r2SCAN meta-GGA run on YPd2Cu3 [P6/mmm] finished: unscreened intraband plasma energy = 4.60 eV, smallest principal Drude plasma energy ħω_p = 4.26 eV, −ε′/ε″ (633 nm) = 0.47, solar energy absorption of an opaque layer = 34 %, luminous transmittance of a 10 nm thick film = 33 %, width of the hyperbolic frequency range = 0.00 eV